Computed values

We ran PBEsol on GaSbP6 (space group #160) and found that its density of states N(E) averaged over approximately EF ± 0.2 eV is 0.200 states/eV per atom, its Voigt–Reuss–Hill shear modulus is 30.79 GPa, its Young's modulus (Voigt–Reuss–Hill average) is 77.55 GPa, its C11 is 134.6 GPa, its C12 is 46.89 GPa and its C13 is 34.49 GPa. When SnSi4 (space group #12) is calculated with r2SCAN, the mean bond length at the Si site for 4-fold coordination is 2.426 Å. When Cd2SeTe (space group P3m1) is calculated with HSE06@PBE, the computed bandgap energy is 0.8 eV. We ran PBE on a nanosheet of ReMoS4 and found that its density of states N(E) averaged over approximately EF ± 0.4 eV is 0.439 states/eV per atom. When the (100) facet of SnPb2SeTe2 (space group #44) (8.9 Å thick) is calculated with revTPSS, the ionization potential is 4.4 eV. We ran PET-OMat-S (machine-learned potential) on Si2GeN4 (space group #11) and found that its average volume per atom is 11 Å³ per atom. We ran HSE06 on a sheet of H4FeMnO4 (space group P2/m) (1 layer) (remark: not the ground state) and found that its CBM depth below vacuum is 1.1 eV. When the (010) surface of rammelsbergite (NiAs2) (space group Pnnm) (5.8 Å film) is calculated with PBEsol, the surface formation energy is 1.2 J/m^2. When antifluorite Rb2S (space group #225) is calculated with r2SCAN, the formation energy per atom is -1.2 eV per atom. Measurements on Rb2S (Fm-3m) find a formation enthalpy of -361 kJ/mol (298 K). We ran r2SCAN on a lanthanum atom occupying a barium lattice site in frankdicksonite (BaF2) (1/8 substitution) and found that its cell parameter a is 6.156 Å, its mean dopant–neighbour distance over the 8 closest atoms is 2.443 Å and its relative change in volume per atom is -1.495 %. We ran PBEsol on Hf3Zr2TiN6 (space group P2/m) and found that its density of states N(E) averaged over approximately EF ± 0.4 eV is 0.330 states/eV per atom and its excess enthalpy over a mechanical mixture of P2/m HfTiN2 and P2/m HfZrN2 is 15.85 meV per atom. When a (110) slab of AlSb (~9 Å thick, outermost Sb replaced by As) is calculated with PBEsol, the ionization potential is 5.0 eV. We ran PBE on the (010) facet of W2RuZr3Si3 (space group #38) (6.1 Å thick) and found that its surface formation energy is 2.6 J/m^2. When InSb is calculated with PBE+D3, the computed energy separation between the highest filled and lowest empty states is 0.000 eV. We ran rev-vdW-DF2 on an oxygen atom occupying a nitrogen lattice site (site 5 of 6) in AlBN2 (space group #8) (1/18 substitution) and found that its cell parameter a is 11.38 Å, its lattice parameter b is 2.736 Å, its cell length c is 7.760 Å, its average distance from the dopant atom to the nearest neighboring atom is 1.371 Å and its relative change in volume per atom is 2.661 %. When a neutral C vacancy (next to 4 Hf and 2 Ti) in Hf3Ti3C2N4 (space group Cm) (36-atom cell) is calculated with PBEsol, the density of states N(E) averaged over approximately EF ± 0.4 eV is 0.329 states/eV per atom.